Simulation summary

According to DFT-PBEsol, a neutral native P interstitial in LaMnRuP2 (space group I-4m2) (supercell of 25 atoms) has a density of states N(E) averaged over approximately EF ± 0.4 eV of 0.589 states/eV per atom.
According to AM05, Ti8C4N3O (space group R-3m) has a density of states N(E) averaged over approximately EF ± 0.4 eV of 0.339 states/eV per atom.
At the HSE06+D3(BJ) level, NbMo3S7Se (space group Cm) shows a density of states N(E) averaged over approximately EF ± 0.4 eV of 0.212 states/eV per atom.
According to rVV10, a neutral vacant Sc site (site 3 of 3) in Sc5ZrSb6 (space group C2/m) (supercell of 48 atoms) has a density of states N(E) averaged over approximately EF ± 0.4 eV of 0.286 states/eV per atom.
According to MVS, a neutral vacant vanadium site in VIrRh2 (space group P4/mmm) (supercell of 32 atoms) has a density of states N(E) averaged over approximately EF ± 0.4 eV of 0.770 states/eV per atom.
At the sX-LDA level, Mg9GaSn2 (space group P4/mmm) shows a density of states N(E) averaged over approximately EF ± 0.4 eV of 0.355 states/eV per atom.
At the optPBE-vdW level, a neutral vacant Ge site in V6WGe (space group Pm-3) (supercell of 32 atoms) shows a density of states N(E) averaged over approximately EF ± 0.4 eV of 1.143 states/eV per atom.
At the DFT-HSE06 level, a neutral vacant Ir site (site 1 of 2) in BaLa8Ir4 (space group P-1) (supercell of 26 atoms) shows a density of states N(E) averaged over approximately EF ± 0.4 eV of 0.846 states/eV per atom.
At the rMS-RPBEl level, Li on the In site in rock-salt indium(III) arsenide (space group Fm-3m) (1 in every 16 substituted) shows a density of states N(E) averaged over approximately EF ± 0.4 eV of 0.539 states/eV per atom.
According to DFT-HSE06, Zn on the Ni site in MoPtNi4 (space group F-43m) (1 in every 16 substituted) has a density of states N(E) averaged over approximately EF ± 0.4 eV of 0.543 states/eV per atom.
According to DFT-PBEsol, a neutral Ir vacancy (site 1 of 2) in MnIr3 (space group I4/mmm) (32-atom cell) has a density of states N(E) averaged over approximately EF ± 0.4 eV of 0.944 states/eV per atom, a spin polarization P close to the Fermi level of -2.97 %, a total spin moment ms of the cell of 1.689 μB and a maximum atom-resolved spin moment of 2.701 μB.
According to LAK, a neutral N interstitial in MnPt5P (space group P4/mmm) (supercell of 28 atoms) has a density of states N(E) averaged over approximately EF ± 0.4 eV of 0.350 states/eV per atom, a spin polarization P close to the Fermi level of 5.29 %, a total spin moment ms of the cell of 18.58 μB and a maximum atom-resolved spin moment of 4.179 μB.
According to DFT-r2SCAN, a neutral N interstitial in Co2NiAl3 (space group P4/mmm) (24-atom cell) has a density of states N(E) averaged over approximately EF ± 0.4 eV of 0.448 states/eV per atom.
According to DFT-HSE06, MnFeSi2 (space group P2_1) has a density of states N(E) averaged over approximately EF ± 0.4 eV of 0.252 states/eV per atom, a spin polarization P close to the Fermi level of -14.28 % and a maximum atom-resolved spin moment of 2.782 μB.
According to DFT-HSE06, Zn on the Sn site in Sc5Ga2Sn (space group Fmmm) (1 in every 4 substituted) has a density of states N(E) averaged over approximately EF ± 0.4 eV of 0.673 states/eV per atom.
According to r2SCAN+SOC, In substituting for Al in NpPd5Al2 (space group I4/mmm) (25% In) (remark: not the ground state) has a density of states N(E) averaged over approximately EF ± 0.4 eV of 0.442 states/eV per atom, a total spin moment ms of the cell of 6.797 μB, a maximum atom-resolved spin moment of 3.488 μB and a maximum absolute site-resolved orbital moment m_orb of 1.801 μB.
At the DFT-r2SCAN level, Li on the Zn site in Ir3CuZn4 (space group I4/mmm) (Li doping level: 12.5%) shows a density of states N(E) averaged over approximately EF ± 0.4 eV of 0.464 states/eV per atom.
At the HSE12 level, Li on the Ag site in La5Ag2Sb (space group I4/mcm) (1 in every 8 substituted) shows a density of states N(E) averaged over approximately EF ± 0.4 eV of 0.798 states/eV per atom.
At the DFT-r2SCAN level, Zn on the W site (8-fold site) in W2As3 (space group C2/m) (1 in every 12 substituted) shows a density of states N(E) averaged over approximately EF ± 0.4 eV of 0.380 states/eV per atom.
At the GAM level, Ba2PdCuAl6 (space group R-3m) shows a density of states N(E) averaged over approximately EF ± 0.4 eV of 0.321 states/eV per atom.
According to DFT-PBEsol, Hf at a substitutional site in fcc cobalt (Hf doping level: 12.5%) has a density of states N(E) averaged over approximately EF ± 0.4 eV of 1.227 states/eV per atom, a spin polarization P close to the Fermi level of -48.05 %, a total spin moment ms of the cell of 9.056 μB and a maximum atom-resolved spin moment of 1.710 μB.
According to DFT-r2SCAN, Ni on the Si site in La4Si2Sb (space group I-42d) (1 in every 8 substituted) has a density of states N(E) averaged over approximately EF ± 0.4 eV of 0.657 states/eV per atom.
At the r2SCAN+SOC level, BaCaZnIn (space group F-43m) shows a density of states N(E) averaged over approximately EF ± 0.4 eV of 0.697 states/eV per atom.
According to DFT (LDA), Rh on the Ti site in Ti2AlC MAX phase (1 in every 16 substituted) has a density of states N(E) averaged over approximately EF ± 0.4 eV of 0.489 states/eV per atom.